Simulation summary

With transition-state theory on rev-vdW-DF2//r²SCAN+rVV10, we obtain for the reaction [C4H9O3P]H* + Hf(NMe2)4 → [C4H9O3P]Hf(NMe2)3* + HNMe2 (Hf(NMe2)4 = tetrakis(dimethylamido)hafnium) at a full inhibitor layer of butylphosphonic acid (bound by BuPO3H2 → PC4H10O3* + H*; 2.8 per nm²) on native oxide of Co metal (wurtzite CoO(0001) model, 5.7 bridging OH groups per nm²) (10 Pa gas pressure, 1.40 nm² cell) (remark: not checked against measurements; a chelated product may be lower; a surface atom is drawn up, over an unknown barrier; an upper limit; this method nearly closes the oxide's gap; with estimated vibrations) an Arrhenius activation energy of the gaseous product's desorption step, 250 °C of 0.56 eV and a log10(k_des/s⁻¹) of the gaseous product at 250 °C of 11.4. Calculations on the reaction Ru(acac)2* + H2 → RuH(acac)* + Hacac on amorphous WO3 with 4.1 OH per nm² (a model of tungsten's native oxide), carrying the product of O-H* + Ru(acac)3 → O-Ru(acac)2* + Hacac (1.46 nm² cell, gas at 10 Pa) with transition-state theory on r²SCAN+rVV10 (remark: not checked against measurements; one patch of a glass that a learned potential made; the precursor's own reaction is doubtful; with estimated vibrations) yield an Arrhenius activation energy of the gaseous product's desorption step, 250 °C of 0.57 eV, a base-10 logarithm of the Arrhenius A factor for release of the gaseous product from the surface, in s⁻¹, at 250 °C of 18.4 and a log10(k_des/s⁻¹) of the gaseous product at 250 °C of 12.9. With transition-state theory on HSE06-D3(BJ)//r²SCAN+rVV10, we obtain for the reaction C10H23Si* + H2 → C10H24Si + H* at a full inhibitor layer of (dimethylamino)dimethyl(octyl)silane (bound by SiMe2(nOct)(NMe2) + H* → SiC10H23* + C2H7N; 2.8 per nm²) on amorphous SiO2 with 4.1 OH per nm² (1.45 nm² cell, gas at 10 Pa) (remark: r2SCAN+rVV10 missed its lab check on layers' densities and losses; one patch of a glass that a learned potential made; the reference surface relaxed to a lower form; the slab has a lower form) an Arrhenius activation energy of the gaseous product's desorption step, 250 °C of 1.02 eV and a log10(k_des/s⁻¹) of the gaseous product at 250 °C of 9.5. Calculations on the reaction Ge-H* + HfCl4 → Ge-Cl* + HfHCl3 on Ge(100)-(2×1), with one H on each dimer atom (1.28 nm² cell, gas at 10 Pa) with transition-state theory on rev-vdW-DF2//r²SCAN+rVV10 (remark: not checked against measurements) yield an Arrhenius activation energy of the gaseous product's desorption step, 250 °C of 0.56 eV and a log10(k_des/s⁻¹) of the gaseous product at 250 °C of 12.0. Calculations on the reaction C3H4F3S* + H* → CF3C2H4SH at a full inhibitor layer of CF3C2H4SH (bound by CF3C2H4SH + OH* → C3H4SF3* + H2O; 3.3 per nm²) on amorphous HfO2 film surface with an areal OH density of 6.7/nm² (1.19 nm² of surface per supercell) with transition-state theory on ωB97M-V//r²SCAN+rVV10 (remark: r2SCAN+rVV10 missed its lab check on layers' densities and losses; one patch of a glass that a learned potential made) yield an Arrhenius activation energy of the gaseous product's desorption step, 250 °C of 1.30 eV and a log10(k_des/s⁻¹) of the gaseous product at 250 °C of 5.9. Calculations on the reaction N-H* + Cu(dmap)2 → N-Cu(dmap)* + Hdmap (Cu(dmap)2 = bis(1-dimethylamino-2-propoxo)copper) on NH2/NH-terminated amorphous Si3N4 (4.3 NH2/nm², 4.3 NH/nm²) (10 Pa gas pressure, 2.33 nm² cell) with transition-state theory on HSE06-D3(BJ)//r²SCAN+rVV10 (remark: not checked against measurements; its edge-sharing tetrahedra may be unusually reactive; one patch of a glass that a learned potential made; the slab has a lower form) yield an Arrhenius activation energy of the gaseous product's desorption step, 250 °C of 0.84 eV and a log10(k_des/s⁻¹) of the gaseous product at 250 °C of 11.8. Calculations on the reaction O-H* + Ru(EtCp)2 → O-Ru(EtCp)* + EtCpH (Ru(EtCp)2 = bis(ethylcyclopentadienyl)ruthenium) at a full inhibitor layer of pyridine (bound by pyridine → C5H4N* + H*; 2.0 per nm²), less one molecule per cell, on a-MoO3 surface (4.1 OH nm⁻²) representing the native oxide of molybdenum (10 Pa gas pressure, 1.46 nm² cell) with transition-state theory on HSE06-D3(BJ)//r²SCAN+rVV10 (remark: not checked against measurements; a structure isn't fully relaxed; one patch of a glass that a learned potential made; with estimated vibrations) yield an Arrhenius activation energy of the gaseous product's desorption step, 250 °C of 0.74 eV and a log10(k_des/s⁻¹) of the gaseous product at 250 °C of 11.6. Calculations on the reaction Mo(CO)2(NO)* + H2 → Mo(CO)(NO)(H2)* + CO on TiN(111), with a full layer of O in the places of the next N, and H on one O in three, carrying the product of O-H* + Mo(MeCp)(CO)2(NO) → O-Mo(CO)2(NO)* + MeCpH (10 Pa gas pressure, 0.93 nm² cell) with transition-state theory on optB88-vdW//r²SCAN+rVV10 (remark: not checked against measurements) yield an Arrhenius activation energy of the gaseous product's desorption step, 250 °C of 0.18 eV and a log10(k_des/s⁻¹) of the gaseous product at 250 °C of 12.1. Calculations on the reaction O-H* + Hf(NEtMe)4 → O-Hf(NEtMe)3* + HNEtMe (Hf(NEtMe)4 = tetrakis(ethylmethylamido)hafnium) on disordered RuO2 adlayer on Ru(0001) with surface OH coverage of 3.8 per nm² (model of native RuOx on Ru) (10 Pa gas pressure, 1.57 nm² cell) with transition-state theory on optB88-vdW//r²SCAN+rVV10 (remark: not checked against measurements; a lower, reacted state exists; assumes that the by-product leaves before the product settles; its electronic state is in doubt; one patch of a glass that a learned potential made; with estimated vibrations) yield an Arrhenius activation energy of the gaseous product's desorption step, 250 °C of 1.43 eV and a log10(k_des/s⁻¹) of the gaseous product at 250 °C of 1.2. Calculations on the reaction C2H3O2* + H2 → AcOH + H* at a full inhibitor layer of acetic acid (bound by AcOH → C2H3O2* + ½ H2; 6.8 per nm²) on clean (0001) surface of cobalt (10 Pa gas pressure, 1.47 nm² cell) with transition-state theory on r²SCAN+rVV10 (remark: this method missed its lab check on layers' densities and losses; other bonds change too) yield an Arrhenius activation energy of the gaseous product's desorption step, 250 °C of 0.68 eV, a base-10 logarithm of the Arrhenius A factor for release of the gaseous product from the surface, in s⁻¹, at 250 °C of 17.8 and a log10(k_des/s⁻¹) of the gaseous product at 250 °C of 11.3. Calculations on the reaction Ru(EtCp)* + H2 → RuH* + EtCpH on AlN(0001), with NH2 on three in four of the top Al atoms and NH3 on the rest, carrying the product of N-H* + Ru(EtCp)(dmpd) → N-Ru(EtCp)* + Hdmpd (1.00 nm² cell, gas at 10 Pa) with transition-state theory on r²SCAN+rVV10 (remark: not checked against measurements; a structure isn't fully relaxed; the polar slab has an unscreened field; the precursor's own reaction is doubtful) yield an Arrhenius activation energy of the gaseous product's desorption step, 250 °C of 2.20 eV, a base-10 logarithm of the Arrhenius A factor for release of the gaseous product from the surface, in s⁻¹, at 250 °C of 18.5 and a log10(k_des/s⁻¹) of the gaseous product at 250 °C of -2.7. With transition-state theory on HSE06-D3(BJ)//r²SCAN+rVV10, we obtain for the reaction Ru(dmbd)(CO)3 → Ru(dmbd)(CO)2* + CO (Ru(dmbd)(CO)3 = tricarbonyl(2,3-dimethylbutadiene)ruthenium) on Si0.5Ge0.5(100)-(2×1), with one H on each dimer atom (1.22 nm² cell, gas at 10 Pa) (remark: not checked against measurements; one random arrangement of the alloy; with estimated vibrations) an Arrhenius activation energy of the gaseous product's desorption step, 250 °C of 0.10 eV and a log10(k_des/s⁻¹) of the gaseous product at 250 °C of 11.5. Calculations on the reaction C5H14NSi* + H2 → SiMe3(NMe2) + H* at a full inhibitor layer of (dimethylamino)trimethylsilane (bound by SiMe3(NMe2) → SiC5H14N* + ½ H2; 2.0 per nm²) on bare W(110) (1.48 nm² cell, gas at 10 Pa) with transition-state theory on rev-vdW-DF2//r²SCAN+rVV10 (remark: r2SCAN+rVV10 missed its lab check on layers' densities and losses) yield an Arrhenius activation energy of the gaseous product's desorption step, 250 °C of 0.84 eV and a log10(k_des/s⁻¹) of the gaseous product at 250 °C of 10.8. With transition-state theory on optB88-vdW//r²SCAN+rVV10, we obtain for the reaction CH3O3S* + H2O → MeSO3H + OH* at a full inhibitor layer of methanesulfonic acid (bound by MeSO3H → CH3SO3* + ½ H2; 5.7 per nm²) on clean (0001) surface of ruthenium (10 Pa gas pressure, 1.57 nm² cell) (remark: r2SCAN+rVV10 missed its lab check on layers' densities and losses; the reference surface relaxed to a lower form) an Arrhenius activation energy of the gaseous product's desorption step, 250 °C of 1.15 eV and a log10(k_des/s⁻¹) of the gaseous product at 250 °C of 5.6. Calculations on the reaction C6H9* + H2 → BuCCH + H* at a full inhibitor layer of 1-hexyne (bound by BuCCH → C6H9* + ½ H2; 6.1 per nm²) on bare Cu(111) (1.48 nm² cell, gas at 10 Pa) with transition-state theory on r²SCAN+rVV10 (remark: this method missed its lab check on layers' densities and losses) yield an Arrhenius activation energy of the gaseous product's desorption step, 250 °C of 1.75 eV, a base-10 logarithm of the Arrhenius A factor for release of the gaseous product from the surface, in s⁻¹, at 250 °C of 19.9 and a log10(k_des/s⁻¹) of the gaseous product at 250 °C of 3.1. With transition-state theory on r²SCAN+rVV10, we obtain for the reaction C2F3O* + H2 → C2HF3O + H* at a full inhibitor layer of CF3COOH (bound by CF3COOH → C2OF3* + O* + ½ H2; 3.9 per nm²) on bare Mo(110) (1.54 nm² cell, gas at 10 Pa) (remark: this method missed its lab check on layers' densities and losses) an Arrhenius activation energy of the gaseous product's desorption step, 250 °C of 2.00 eV, a base-10 logarithm of the Arrhenius A factor for release of the gaseous product from the surface, in s⁻¹, at 250 °C of 18.9 and a log10(k_des/s⁻¹) of the gaseous product at 250 °C of -0.3. With transition-state theory on HSE06-D3(BJ)//r²SCAN+rVV10, we obtain for the reaction Ru(C6H6)(chd) → Ru(C6H6)* + chd (Ru(C6H6)(chd) = (benzene)(1,3-cyclohexadiene)ruthenium) on hydroxylated monoclinic ZrO2(-111), with 4.5 bridging OH per nm² (1.33 nm² cell, gas at 10 Pa) (remark: not checked against measurements) an Arrhenius activation energy of the gaseous product's desorption step, 250 °C of 0.67 eV and a log10(k_des/s⁻¹) of the gaseous product at 250 °C of 10.1. Calculations on the reaction [C6H6N]H* + Hf(NMe2)4 → [C6H6N]Hf(NMe2)3* + HNMe2 (Hf(NMe2)4 = tetrakis(dimethylamido)hafnium) at a full inhibitor layer of aniline (bound by aniline → aniline*; 0.9 per nm²) on amorphous Al2O3 with a surface F density of 7.2 nm⁻² (10 Pa gas pressure, 1.11 nm² cell) with transition-state theory on ωB97M-V//r²SCAN+rVV10 (remark: not checked against measurements; one patch of a glass that a learned potential made; the slab has a lower form; with estimated vibrations) yield an Arrhenius activation energy of the gaseous product's desorption step, 250 °C of 1.02 eV and a log10(k_des/s⁻¹) of the gaseous product at 250 °C of 6.4. Calculations on the reaction MoH2(C5H5)* + H2 → MoH3* + CpH on Si(100)-(2×1), with one H on each dimer atom, carrying the product of Si-H* + MoCp2H2 → Si-MoH2(C5H5)* + CpH (10 Pa gas pressure, 1.18 nm² cell) with transition-state theory on r²SCAN+rVV10 (remark: not checked against measurements; the precursor's own reaction is doubtful) yield an Arrhenius activation energy of the gaseous product's desorption step, 250 °C of 2.76 eV, a base-10 logarithm of the Arrhenius A factor for release of the gaseous product from the surface, in s⁻¹, at 250 °C of 18.2 and a log10(k_des/s⁻¹) of the gaseous product at 250 °C of -8.5. Calculations on the reaction RuEt(CO)2* + H2 → RuH(CO)2* + C2H6 on Cu2O(100) with 5.6 bridging OH per nm² (a model of copper's native oxide), carrying the product of O-H* + RuCpEt(CO)2 → O-RuEt(CO)2* + CpH (10 Pa gas pressure, 1.43 nm² cell) with transition-state theory on HSE06-D3(BJ)//r²SCAN+rVV10 (remark: not checked against measurements; its electronic state is in doubt; the path was followed in a higher electronic state; the precursor's own reaction is doubtful) yield an Arrhenius activation energy of the gaseous product's desorption step, 250 °C of 0.26 eV and a log10(k_des/s⁻¹) of the gaseous product at 250 °C of 11.7. Calculations on the reaction C6H6N* + H2O → aniline + OH* at a full inhibitor layer of aniline (bound by aniline → C6H6N* + H*; 4.5 per nm²) on clean C54-TiSi2(001) (10 Pa gas pressure, 1.57 nm² cell) with transition-state theory on rev-vdW-DF2//r²SCAN+rVV10 (remark: r2SCAN+rVV10 missed its lab check on layers' densities and losses; the slab has a lower form) yield an Arrhenius activation energy of the gaseous product's desorption step, 250 °C of 1.37 eV and a log10(k_des/s⁻¹) of the gaseous product at 250 °C of 5.1.